formula; symmetry; case; method; remark; result
monoclinic GeSi2O6; C2, no. 5; neutral missing Si atom, 36-atom cell; DFT-PBEsol; -; maximum local spin moment 0.775 Bohr magnetons
FeBC; P63mc; (10-10) surface, 4.7 Å film; DFT (LDA); -; total magnetic moment per atom 0.80 Bohr magnetons per atom
monoclinic GeSi2N4; P2_1/m, no. 11; neutral Si antisite on the Ge site, 28-atom cell; DFT-PBE; -; "mean outward displacement of first-shell atoms from the defect site -0.081 Å; greatest distance moved by any host atom 0.090 Å"
monoclinic Sn2GeSiO8; C2, no. 5; -; PBE0@PBE; -; theoretical band gap E_g 5.13 eV
monoclinic Ga2AlN3; Cm, no. 8; neutral missing N atom (site 3 of 6), 36-atom cell; DFT-PBE; doubtful: the moment doesn't fit the electron count, so bands are partly filled on this k-mesh; "M_tot per cell 0.548 Bohr magnetons; maximum local spin moment 0.017 Bohr magnetons"
tetragonal Na2SnBi5; I4/mmm, no. 139; -; WC; -; formation energy from the elements -0.15 eV per atom
orthorhombic AgTlTe; Pnma, no. 62; (010) surface plane, 4.8 Å film; HSE06@PBE; -; theoretical band gap E_g 1.14 eV
tetragonal cupric oxide; P4_2/mmc, no. 131; -; DFT-r2SCAN; -; "electronic density of states near the Fermi level (within about 0.2 eV) 0.548 states/eV per atom; average Fermi velocity 2.995 10⁵ m/s"
triclinic Ti6CN5; P-1, no. 2; neutral interstitial C, 24-atom cell, from the pure elements; DFT-r2SCAN; -; E_form 6.06 eV
orthorhombic NbMoAs2; Imm2, no. 44; (100) surface plane, 6.7 Å film; DFT (LDA); -; surface energy per unit area 2.29 J/m²
HfTiS2Se2; P2/m; sheet, 1 layer; r²SCAN+D3(BJ); -; ionization potential (IP) 5.78 eV
monoclinic ordered Hf0.5Zr0.5O2; P2_1, no. 4; (001) surface plane, 15.8 Å film; DFT-PBE; -; "avg. NN distance r_NN 2.064 Å; slab thickness between the outermost nuclei 15.08 Å; min. internuclear distance 1.922 Å"